Na2ScO6I in R-3, rhombohedral by DFT-r2SCAN → electron effective mass 0.70 electron masses
In2Ga3AsSb4 in Imm2, (100) surface, 4.4 Å film by HSE03 → electron affinity 3.81 eV
Ca3Pt6PdB2 in C2/m, monoclinic, Cu_Pt center, 1-in-18 replacement by DFT-r2SCAN → lattice constant a 9.454 Å, lattice constant b 5.506 Å, lattice constant c 8.190 Å, mean distance from the doped site to its 2 nearest neighbours 2.210 Å, change in volume per atom -0.500 %
Ti2Te3 in C2/m, monoclinic, (0 0 1) facet, film thickness 17.3 Å by MS-B86bl → electron affinity 4.17 eV
Cd3Zn2SeTe4 in Imm2, (010) surface, 4.4 Å film by HISS → calculated smallest direct gap 2.706 eV
MgZnGa in C2/m, monoclinic, (1 1 0) facet, film thickness 11.1 Å by DFT (LDA) (remark: doubtful) → density of states within about 0.2 eV of the Fermi level 0.345 states/eV per atom
ilmenite-type CdSnO3, P_Cd center, 1-in-8 replacement by r²SCAN+rVV10 → calculated gap between filled and empty levels 0.000 eV
Ta2CSeTe in P3m1, trigonal, N_C center, 1-in-7 replacement by r²SCAN+D3(BJ) → lattice constant a 3.366 Å, lattice constant c 9.305 Å, mean distance from the doped site to its 6 nearest neighbours 2.257 Å, change in volume per atom -0.143 %